Simulation summary

At the DFT-r2SCAN level, hexagonal LaPdIn (P6̄2m) shows a unscreened plasma energy of free electrons of 3.32 eV, a least unscreened plasma energy over polarisations of 2.79 eV, a lowest plasmon of 11.79 eV, a plasmonic quality −ε1/ε2 at 633 nm of 0.01, a sunlight absorbed by an opaque piece of 44 % and a daylight through a 10 nm film of 28 %.